First-principles data

Calculations on a C atom (in C7H15N2, which has no bond to the surface; bonded to 3 H and C; one of 2 alike) of reacted N,N'-dimethyl-2,4-pentanediimine (enamine) (turned into C7H15N2 (with H from the slab, with no bond to the surface)) on α-cristobalite SiO2(101) with 4.9 single silanols per nm² (coverage 0.61 per nm²) with r2SCAN ΔSCF on r2SCAN+rVV10 geometries (remark: its lab check passed, but had no case like this; other products may be lower) yield a C 1s BE (vs. E_vac of the adsorbate-free surface, one-point calibration to experiment) of 291.17 eV.